Simulation summary

Within DFT (r2SCAN), Zn2BO4H (P2_1) (remark: signs depend on the cell's orientation) is found to have a Pockels coefficient (r41) of -0.44 pm/V and a Pockels coefficient (r61) of -0.13 pm/V. Within DFT (r2SCAN), GaZnPS (R3m) (remark: signs depend on the cell's orientation) is found to have a Pockels coefficient (r33) of -1.82 pm/V, a Pockels coefficient (r22) of 1.25 pm/V, a Pockels coefficient (r51) of 1.06 pm/V and a Pockels coefficient (r13) of 0.96 pm/V. Ga9Tl3O2S13 (P-6) was studied in DFT (r2SCAN) (remark: signs depend on the cell's orientation), where its Pockels coefficient (r11) equals -2.59 pm/V and its Pockels coefficient (r22) equals 2.05 pm/V. ordered Hf0.75Zr0.25O2 (I-42m) was studied in DFT (r2SCAN) (remark: signs depend on the cell's orientation), where its Pockels coefficient (r41) equals -0.35 pm/V and its Pockels coefficient (r63) equals -0.33 pm/V. half-Heusler SnNiZr (F-43m) was studied in DFT (r2SCAN) (remark: signs depend on the cell's orientation), where its Pockels coefficient (r41) equals 1.46 pm/V. Within r2SCAN and r2SCAN+rVV10, K2Se2 (P-62m) (remark: signs depend on the cell's orientation) is found to have a Pockels coefficient (r11) of -0.06 pm/V. Ga4BaSe7 (Pc) was studied in r2SCAN and r2SCAN+rVV10 (remark: signs depend on the cell's orientation), where its Pockels coefficient (r11) equals 1.74 pm/V, its Pockels coefficient (r31) equals -1.44 pm/V, its Pockels coefficient (r62) equals -1.06 pm/V and its Pockels coefficient (r21) equals -1.00 pm/V. Ag2Y2Se3S (Cm) was studied in DFT (r2SCAN) (remark: signs depend on the cell's orientation), where its Pockels coefficient (r62) equals 0.17 pm/V, its Pockels coefficient (r51) equals 0.17 pm/V, its Pockels coefficient (r13) equals -0.10 pm/V and its Pockels coefficient (r21) equals -0.07 pm/V. Na3Sr(CO3)(PO4) (P21) was studied in DFT (r2SCAN) (remark: signs depend on the cell's orientation), where its Pockels coefficient (r22) equals 1.26 pm/V, its Pockels coefficient (r41) equals -0.45 pm/V, its Pockels coefficient (r32) equals 0.43 pm/V, its Pockels coefficient (r61) equals -0.41 pm/V, its Pockels coefficient (r63) equals -0.30 pm/V and its Pockels coefficient (r52) equals 0.27 pm/V. Ti2ZnLa2O8 (P-4m2) was studied in DFT (r2SCAN) (remark: signs depend on the cell's orientation), where its Pockels coefficient (r13) equals -0.99 pm/V and its Pockels coefficient (r51) equals -0.16 pm/V. Within DFT (r2SCAN), Ag2SrGeSeS3 (P1) (remark: signs depend on the cell's orientation) is found to have a Pockels coefficient (r13) of -0.46 pm/V, a Pockels coefficient (r12) of 0.44 pm/V, a Pockels coefficient (r61) of -0.14 pm/V, a Pockels coefficient (r23) of 0.13 pm/V, a Pockels coefficient (r63) of 0.12 pm/V and a Pockels coefficient (r33) of -0.11 pm/V. Ge2B2O5 (P1) was studied in DFT (r2SCAN) (remark: signs depend on the cell's orientation), where its Pockels coefficient (r13) equals 0.34 pm/V, its Pockels coefficient (r53) equals -0.28 pm/V, its Pockels coefficient (r12) equals 0.22 pm/V, its Pockels coefficient (r51) equals 0.17 pm/V, its Pockels coefficient (r42) equals -0.16 pm/V and its Pockels coefficient (r43) equals -0.11 pm/V. Within DFT (r2SCAN), InGe2NbO8 (I-4m2) (remark: signs depend on the cell's orientation) is found to have a Pockels coefficient (r51) of -4.22 pm/V and a Pockels coefficient (r13) of -0.81 pm/V. Within DFT (r2SCAN), Al2Sr2SiO7 (P2_1) (remark: signs depend on the cell's orientation) is found to have a Pockels coefficient (r63) of -0.10 pm/V and a Pockels coefficient (r61) of 0.09 pm/V. Within DFT (r2SCAN), CrN2 (P-6m2) (remark: signs depend on the cell's orientation) is found to have a Pockels coefficient (r22) of 0.57 pm/V. Zn2CdTe3 (Cc) was studied in r2SCAN and r2SCAN+rVV10 (remark: signs depend on the cell's orientation), where its Pockels coefficient (r13) equals 2.44 pm/V, its Pockels coefficient (r51) equals 2.42 pm/V, its Pockels coefficient (r53) equals -0.06 pm/V and its Pockels coefficient (r31) equals -0.03 pm/V.